DFT results

Li2SnSe3 (Imm2, No. 44)
functional: PBEsol
hole effective mass (harmonic mean over directions): 1.118 mₑ
Hill-averaged shear modulus GH: 8.55 GPa
VRH Young's modulus: 23.34 GPa
polycrystalline Poisson's ratio ν (Hill average): 0.364
longitudinal acoustic velocity (polycrystalline average): 3.135 km/s

CaMgVI6 (P312)
functional: r2SCAN+D3(BJ)-ATM
remark: doubtful
hole effective mass (harmonic mean over directions): 2.836 mₑ

Sn3PbO8 (Pm, No. 6)
functional: LDA
hole effective mass (harmonic mean over directions): 2.079 mₑ

MgGa2SnN4 (I-42m)
functional: LDA
hole effective mass (harmonic mean over directions): 0.394 mₑ

NaLiH4O2BrI (Pm, No. 6)
functional: PBEsol
remark: doubtful
hole effective mass (harmonic mean over directions): 0.905 mₑ

Ge4SSeTe2 (Pm, No. 6)
functional: r2SCAN
hole effective mass (harmonic mean over directions): 1.061 mₑ

NaInS2 (C2, No. 5)
functional: TASK
hole effective mass (harmonic mean over directions): 1.042 mₑ

FrK3I4 (Cmmm, No. 65)
functional: PBEsol
hole effective mass (harmonic mean over directions): 1.077 mₑ
Hill-averaged shear modulus GH: 5.39 GPa
VRH Young's modulus: 13.96 GPa
polycrystalline Poisson's ratio ν (Hill average): 0.296
longitudinal acoustic velocity (polycrystalline average): 2.231 km/s

MgGa2GeN4 (Pmm2)
functional: r2SCAN
remark: doubtful
hole effective mass (harmonic mean over directions): 1.241 mₑ

Zn5S2SeTe2 (R3m, No. 160)
functional: PBEsol
hole effective mass (harmonic mean over directions): 0.228 mₑ
Hill-averaged shear modulus GH: 27.57 GPa
VRH Young's modulus: 71.88 GPa
C11: 99.41 GPa
C12: 43.95 GPa

Ag2Li2SrP2 (R-3m, No. 166)
functional: PBEsol+D3(BJ)
remark: doubtful: the gap is so narrow that the bands may be inverted
hole effective mass (harmonic mean over directions): 0.198 mₑ

BeZn3S4 (I-42m)
functional: r2SCAN
hole effective mass (harmonic mean over directions): 0.449 mₑ